| formula | symmetry | case | method | remark | result |
|---|---|---|---|---|---|
| ordered Ga0.5Al1.5BP3 | C2, no. 5 | arsenic dopant on a phosphorus site (AsP) (next to 2 Al and 2 B), 1 in every 18 substituted | SevenNet-l3i5 (machine-learned potential) | - | ΔE_sub 0.5 eV |
| ordered Ba0.5Ca0.5O | P4/mmm, no. 123 | - | PBEsol | - | Hill shear modulus 48.67 GPa; VRH Young's modulus 123.6 GPa; ΔE_mix vs. Fm-3m BaO and Fm-3m CaO 188.5 meV per atom; Poisson's ratio (Hill) 0.270; polycrystalline longitudinal elastic wave velocity v_l 5.595 km s⁻¹; speed of sound (shear waves, polycrystal) 3.141 km s⁻¹ |
| Cs2TiP2 | Ibam | neutral H interstitial, 30-atom cell | PBEsol | - | total magnetization of the cell 1 μB; maximum local spin moment 0.341 μB |
| Ag2GeS2Te | Imm2 | (100) surface, 6.2 Å film | HSE06 | - | calculated minimum direct band gap 1.717 eV |
| NbNiSi2(100) surface | P4/nmm, no. 129 | d_slab = 8.9 Å | r2SCAN | - | magnetic moment per atom 0.1 μB per atom |
| BaMn2Bi2(101) surface | I4/mmm, no. 139 | d_slab = 12.9 Å | HSE06 | not the ground state; doubtful: it includes the strain energy of another functional's geometry | surface formation energy 1.1 J m-2 |
| Pd4Au4Bi | - | (100) film, about 9 Å thick (on the ordered crystal's own axes) | PBEsol | - | density of states within about 0.2 eV of the Fermi energy 0.532 states/eV per atom |
| Sn2Ge7C3 | Cm, no. 8 | silicon dopant on a carbon site (SiC) (site 2 of 3), 1 in every 9 substituted | r2SCAN | - | density of states within about 0.4 eV of the Fermi energy 0.066 states/eV per atom |